DFT results

PBEsol on r2SCAN geometries run on Ta₂N in P3̄1m, Moᵢ diffusion (remark: not checked against measurements; a lower, disordered structure isn't counted) finished: migration barrier (within the (001) plane) = 0.78 eV, migration barrier (in all three dimensions) = 0.99 eV, solution energy at the highest saddle (against bulk Mo) = 9.12 eV
detailed balance with unit sticking on RPBE//rev-vdW-DF2 run on HCN adsorbed on the Ni (111) facet (remark: the same calculation in rev-vdW-DF2 missed its lab check on binding energies) finished: log10 of the desorption rate constant in s⁻¹ (200 °C) = 8.3, log10 of the desorption rate constant in s⁻¹ (300 °C) = 9.8, log10 of the desorption rate constant in s⁻¹ (400 °C) = 10.8
B2GP-PLYP-D3(BJ)//ωB97X-D3(BJ) run on gaseous IrO(OH)⁻, doublet, anion of: hydroxooxoiridium finished: electronic energy of the quartet relative to the doublet = 0.72 eV
rev-vdW-DF2//r2SCAN+rVV10 run on amorphous SiO₂ surface bearing 4.1 OH per square nanometre, etch step (*O)SiF3 + HF(g) → *OH + SiF4(g) (HF breaking the last Si-O back bond, with a neighbouring group of the surface as the proton's relay; once the site has reacted with 2 HF), site with one Si atom initially bonded to three F (1.56, 1.57, 1.57 Å) and one O (1.60 Å), 1.45 nm² surface cell (remark: r2SCAN+rVV10 missed its lab check on barriers; a lower path may exist; one patch of a glass that a learned potential made; one site of one small amorphous model; the surface is metastable, as it has a lower form) finished: activation barrier (from the adsorbed state) = 0.80 eV, transition-state energy (relative to the separated reactants) = 0.22 eV, reverse barrier (from the adsorbed products) = 0.70 eV